DFT results

tetragonal Bi2O2Se(101) with a rhombohedral YOF(01-12) overlayer, lattice match 3 was studied in r2SCAN+rVV10, where its work of separation equals 0.484 J/m², its shortest distance across equals 2.45 Å and its interface dipole equals -0.0775 eV.
Within r2SCAN+rVV10, NaCl-type NaI(100) with a rutile-type IrO2(110) overlayer (remark: this method failed a lab check: work of separation) is found to have a work of separation of 0.839 J/m².
Fm-3m CdF2(111) on Fm-3m CaTe(100) was studied in r2SCAN+rVV10, where its work of separation equals 0.781 J/m², its shortest distance across equals 2.23 Å and its interface dipole equals 0.466 eV.
Within r2SCAN+rVV10, tetragonal CuInS2(101) with a cubic SrCl2(110) overlayer is found to have a work of separation of 0.591 J/m², a shortest distance across of 2.54 Å and an interface dipole of -1.65 eV.